Simulation summary

- coherent interface of Ir(111) with Ru(0001), 1:1 coincidence cell, rotation angle 0°, Ru strained by 0.5% and 0.5%: r2SCAN meta-GGA (remark: an idealized interface) lowest formation energy of an interfacial Ir vacancy (against bulk Ir) 1.76 eV, lowest formation energy of an interfacial Ir interstitial (against bulk Ir) 8.76 eV